## hafnium(IV) nitride (Hf₃N₄) (C2/m), -1.5% equibiaxial strain in (001)
r2SCAN meta-GGA results
lattice constant a: 10.42 Å
lattice constant b: 3.153 Å
lattice constant c: 5.676 Å
density: 10.92 g/cm³
mean distance to the nearest neighbour: 2.141 Å
shortest distance from N to its first shell of neighbours: 2.104 Å
expt.: unstrained Hf3N4 (cubic (c-Hf3N4), I-43d): density 13.06 g/cm³

## Au1 Na1 Se2 Sr1 (P2/c)
r2SCAN meta-GGA results
volume: 27.5 Å³ per atom

## HfZr2Al (P4/mmm)
DFT (PBEsol) results
formation energy: -0.29 eV per atom

## Cd1 Cl6 In1 Tl1 (P312)
TASK results
remark: doubtful
mean electron effective mass: 1.71 electron masses

## wurtzite aluminum antimonide
HSE06 hybrid DFT results
computed smallest direct gap: 1.595 eV
expt.: AlSb (F-43m): smallest direct gap 2.22 eV (300 K)

## dicobalt carbide (Co₂C) (Pnnm), uniaxial strain ε = +1.2% along [100]
DFT (PBEsol) results
lowest optical phonon at the zone centre (negative if imaginary): 141.2 cm⁻¹

## Ag3SO4F (P-43m), at 16 GPa
HSE06 hybrid DFT results
lowest optical phonon at the zone centre (negative if imaginary): -55.39 cm⁻¹

## Co4 Cu1 Zr5 (P4/mmm)
SG4 results
lowest optical phonon at the zone centre (negative if imaginary): 38.52 cm⁻¹

## nickel phosphorus triselenide (NiPSe₃) (C2/m), +3.6% equibiaxial strain in (001)
DFT-LDA results
remark: not the ground state
net magnetic moment: 0.23 μB per atom

## Rb2KTlI4 (P2/m), -1.2% uniaxial strain along [100]
r2SCAN meta-GGA results
lattice constant a: 8.756 Å
lattice constant b: 5.131 Å
lattice constant c: 8.922 Å
density: 4.053 g/cm³
mean distance to the nearest neighbour: 3.582 Å
shortest distance from Tl to its first shell of neighbours: 3.554 Å

## Ge3 Ni1 Pd2 Ti3 (Amm2), uniaxial strain ε = +4.5% along [100]
DFT (PBEsol) results
density of states within about 0.2 eV of the Fermi level: 0.670 states/eV per atom
energy relative to the unstrained cell: 13.37 meV/atom
uniaxial stress, positive in tension: 6.567 GPa

## F1 La1 O3 Se1 (P1̄), uniaxial strain ε = -3% along [001]
r2SCAN meta-GGA results
remark: without LO-TO splitting
highest zone-center phonon frequency: 838 cm⁻¹